DFT results

compound, space group, case, functional, remark, result
hexagonal RhEr3B4, "P-6m2, no. 187", -, r2SCAN, -, mass density 9.88 g cm⁻³; energy relative to competing phases 134 meV atom⁻¹; DOS at the Fermi level 0.37 per eV per atom
monoclinic Pd3Ni2Te5Se5, "Cm, no. 8", "(001) slab, ISPIN = 1", r2SCAN+rVV10, -, E_surf 0.36 J m-2
rhombohedral VTiN2, "R-3m, no. 166", -, PBEsol, -, ΔH_f -1.55 eV per atom
Fe2Pd6B, Fm-3m, "neutral Fe vacancy, Fe-rich", r2SCAN, -, energy of formation 0.67 eV
orthorhombic Cd3TeSe2, "Fdd2, no. 43", -, HSE06 with spin-orbit coupling, -, computed bandgap 1.25 eV
monoclinic AuHg2CsSi2Te6, "P2/c, no. 13", -, r2SCAN+rVV10, -, average surface energy of the equilibrium crystal shape 0.19 J m-2; percentage area of the main crystallographic form in the equilibrium habit 36 %; flatness of the Wulff polyhedron 1.27
monoclinic AlBiS3, "P21/m, no. 11", -, r2SCAN+rVV10, -, mass density 4.34 g cm⁻³; energy relative to competing phases 62 meV atom⁻¹; cohesive energy 3.90 eV per atom
rhombohedral ThRbS2, "R-3m, no. 166", (10-17) slab, r2SCAN, -, E_surf 0.47 J m-2
rhombohedral Zr2ScBaN4, "R-3m, no. 166", -, r2SCAN, -, magnetic moment per atom 0.00 μB/atom
tetragonal RuNb3, "P4/mmm, no. 123", (221) slab, r2SCAN, -, vacuum work function 4.37 eV
cubic Co2Ta3Si, "Fd-3m, no. 227", -, r2SCAN, -, mass density 13.40 g cm⁻³; energy relative to competing phases 72 meV atom⁻¹; cohesive energy 6.66 eV per atom; DOS at the Fermi level 0.75 per eV per atom
orthorhombic HfGeSi, "Cmcm, no. 63", "(010) slab, sites: 1", "RPA, on RPBE's structures", -, E_ads(H) from the RPA 0.04 eV
tetragonal CuLiO2, "I41/amd, no. 141", -, r2SCAN+U+rVV10, -, compression modulus 103 GPa
Rh2ZnGe, Fm-3m, (110) surface, r2SCAN, -, vacuum work function 4.92 eV
BaSm2O4, Pnma, -, HSE06, 4f moments left out, magnetic moment per atom 0.00 μB/atom
orthorhombic IrRuY2, "Pmma, no. 51", (001) slab, r2SCAN, "on the first side of (001), C next to Y, H to Ir and Y", r2SCAN activation energy for dissociation of adsorbed CH4 0.78 eV; dissociative adsorption barrier of gas-phase CH4 (r2SCAN) 0.64 eV; r2SCAN TS energy for CH4 dissociation relative to the gas-phase molecule and clean surface 0.64 eV